At the r2SCAN level, Sr3Ca2O5 in Immm shows a volume of 15.8 Å³/atom.
At the r2SCAN+rVV10 level, the silver mercury selenide Ag2Hg3Se4 in P-43m shows a shear modulus of 9 GPa and a Young's modulus of 27 GPa.
According to DD-RSH-CAM, AlPO4 in I41/amd has a calculated excess of the least direct gap over the band gap by DD-RSH-CAM of 0.00 eV.
At the r2SCAN level, Heusler Ir2MnGa shows a shear modulus of 94 GPa and a Young's modulus of 248 GPa.
At the the RPA on formation and cohesion (on r2SCAN's orbitals) level, the copper zirconium sulfide CuZrS2 in P3m1 shows a cohesive energy by the RPA of 4.82 eV per atom.
According to r2SCAN, BiAl(BO3)2 in C2 has a shear modulus of 20 GPa and a Young's modulus of 50 GPa.
At the an optimally tuned hybrid (PBE-based, with a spin-orbit correction) level, wurtzite-derived orthorhombic ZnSnN2 in Pna21 shows a calculated excess of the least direct gap over the band gap, by the optimally tuned hybrid of 0.00 eV.
According to r2SCAN+U, the strontium lanthanum iron oxide SrLaFe3O7 in P21 has a net moment of 0.00 μB/atom.
At the r2SCAN level, the magnesium iron germanide MgFeGe in P4/nmm shows a density of 5.28 g/cm³, an energy above competing phases of 43 meV/atom, a cohesive energy of 3.58 eV/atom and a states at Fermi level of 0.41 per eV per atom.
According to r2SCAN+rVV10, the indium tin oxide In2SnO2 in I4/mmm has an energy of formation of -1.23 eV/atom.
According to r2SCAN+rVV10, the Zn-Bi compound Zn3Bi in P3 has a volume of 21.2 Å³/atom.
According to r2SCAN, TlPr2MnTe5 in P2/c (remark: 4f moments left out) has a largest atomic moment of 4.25 μB, a magnetisation of 0.00 T, a size of the spin polarisation at Fermi level of 0.00 % and a lead of parallel spins over the best other order of -159 meV per magnetic atom.
According to r2SCAN+rVV10, BiAuSc2O6 in Imm2 has a calculated band gap of 1.20 eV.
According to r2SCAN+rVV10, Y2TiO3(O2)2 in Immm has a density of 4.54 g/cm³, an energy above competing phases of 228 meV/atom and a cohesive energy of 6.17 eV/atom.
According to HSE06+D3, the hafnium tungsten oxide HfWO5 in P-1 has an energy of formation of -2.72 eV/atom.
According to r2SCAN, the calcium zinc tin nitride CaZnSnN2 in Pbcn has an energy of formation of -0.57 eV/atom.